Calculated properties

formula & symmetry & case & method & result \\
\hline
MgIn2S4 & P63mc & -1% uniaxial strain along [1-100] & rev-vdW-DF2 & energy relative to the unstrained structure 0.418 meV/atom; axial stress under uniaxial loading (tensile positive) -0.527 GPa \\
orthorhombic tridymite (silicon dioxide) & No. 20 & ε_biax = +2.4% in the (010) plane & MACE-MPA-0 (machine-learned potential) & energy relative to the unstrained structure 2.895 meV/atom; average in-plane stress (tensile positive) 1.024 GPa \\
PtNi₄ intermetallic & No. 87 & ε_biax = +2.4% in the (001) plane & MEAM (force field) & energy relative to the unstrained structure 10.79 meV/atom; average in-plane stress (tensile positive) 6.173 GPa \\
MnCr2SiSe6 & R3 & +2% biaxial strain in the (0001) plane & MACE-MPA-0 (machine-learned potential) & energy relative to the unstrained structure 5.810 meV/atom; average in-plane stress (tensile positive) 2.225 GPa \\